| compound | symmetry | case | functional | remark | result |
|---|---|---|---|---|---|
| Hf₂Ti₂C₃N | #166 | - | PET-OMat-S (machine-learned potential) | - | shear modulus (Hill average) 171.6 GPa; Young's modulus (Hill average) 416.9 GPa; elastic constant C11 478.8 GPa; elastic constant C12 131.6 GPa; elastic constant C13 128.3 GPa; elastic constant C33 459.8 GPa |
| Ag₂TaNbO₆ | #148 | neutral Ta antisite on the Nb site, 40-atom supercell | DFT-PBEsol | - | mean outward shift of the defect site's first shell of neighbours 0.002 Å; largest shift of a host atom 0.006 Å |
| BiSbS₃ | #160 | sheet, 1 ML | r2SCAN+rVV10 | doubtful | electron affinity 5.10 eV |
| CoAu3Cu2Sn6 | P-3m1 | (10-10) surface, 7.2 Å film | vdW-DF-cx | doubtful: it includes the strain energy of another functional's geometry | surface energy 1.11 J/m² |
| AgGaSeTe (010) surface | #8 | 4.0 Å thin film | DFT-PBEsol | doubtful: the cells may differ in a second way, such as a distortion that only some of them made, so their differences needn't come from the stated change | surface energy 0.36 J/m² |
| ordered InSe₀.₅S₀.₅ | #156 | - | HSE06@PBE | - | calculated band gap 1.14 eV |
| CuPt-ordered GaAs₀.₅Sb₀.₅ (112̄0) surface | #160 | 4.2 Å thin film | PET-OMat-S (machine-learned potential) | - | surface energy 0.37 J/m² |
| CoB | Pnma | (100) surface, 5.2 Å film | DFT-PBE | - | mean distance to the nearest neighbour 1.901 Å; distance between the film's outermost nuclei 4.055 Å; shortest distance between two atoms 1.803 Å |
| InAl3 | P63/mmc | (0001) surface, 10.3 Å film | PET-OMAD-S (machine-learned potential) | - | surface energy 0.67 J/m² |
| cesium hexachlorogermanate | - | (111) film, ~11 Å thick, outermost Cs replaced by Ag | DFT (LDA) | - | mean distance to the nearest neighbour 2.434 Å; height between the outermost atoms 8.392 Å; distance from a replaced site to the nearest atom of the rest of the film 2.438 Å |
| CsTlI₂ (101̄0) surface | #164 | 9.0 Å thin film | DFT-PBEsol | - | ionization potential 5.56 eV |
| Cs2AgInCl2F4 | I4/mmm | - | DFT (LDA) | - | calculated band gap 1.91 eV |
| ScAl3O6 | R3 | - | DFT-PBEsol | - | bulk modulus 219 GPa |
| Nb₆PbSn | #200 | neutral Pb antisite on the Nb site, 32-atom supercell | DFT-PBE | - | density of states within about 0.4 eV of the Fermi level 0.829 states/eV per atom |
| VTaC₂ (112̄0) surface | #166 | 7.7 Å thin film | DFT-PBEsol | doubtful: it includes the strain energy of another functional's geometry | surface energy 3.54 J/m² |
| BaPb3S2O10 | Cm | - | PW91 | - | mean electron mass 0.80 electron masses |
| TaNbC2 | R-3m | O substituting for C, 1 in 14 | DFT-r2SCAN | - | lattice constant a 3.165 Å; lattice constant c 15.55 Å; mean distance from the doped site to its 6 nearest neighbours 2.375 Å; change in volume per atom 0.355 % |
| SrLa | P-6m2 | (11-20) surface, 7.7 Å film | DFT-PBEsol | - | work function 2.66 eV |
| Ga4Al2N3P3 | P3m1 | neutral P vacancy (site 3 of 3), 36-atom cell | DFT-PBE | - | mean outward shift of the defect site's first shell of neighbours -0.165 Å; largest shift of a host atom 0.337 Å |
| double perovskite barium yttrium tantalate (110) surface | #225 | 8.9 Å thin film | DFT-PBEsol | - | electron affinity 3.00 eV |
| ZrN | - | (10-10) film, about 11 Å thick | WC | - | calculated band gap 0.00 eV |
| InBP₂ | - | (11-20) film, approximately 7 Å thick, indexed in the ordered unit cell, with N on the outermost P sites | DFT-PBEsol | - | ionization potential 4.59 eV |
| NiSnSb₂ | #160 | - | SevenNet-0 (machine-learned potential) | without LO-TO splitting | top optical phonon 226 cm⁻¹ |
| ordered Mg₀.₈Zn₀.₂O (100) surface | #12 | 12.9 Å thin film | SevenNet-l3i5+D3(BJ) (machine-learned potential) | - | surface energy 3.28 J/m² |